Task: estimate the r2SCAN with spin–orbit coupling result for NbWMn4 [F-43m, #216].
Answer: m_orb(Mn) for M ∥ b 0.018 μ_B and orbital moment μ_L of Mn for spins parallel to the c axis 0.008 μ_B

Task: estimate the r2SCAN with spin–orbit coupling result for MgFeRh2 [P4/mmm, #123].
Answer: orbital moment μ_L of Fe for spins parallel to the c axis 0.061 μ_B, orbital moment μ_L of Rh for spins parallel to the c axis 0.045 μ_B, Fe orbital moment for magnetization along the a axis 0.052 μ_B and Rh orbital moment for magnetization along the a axis 0.043 μ_B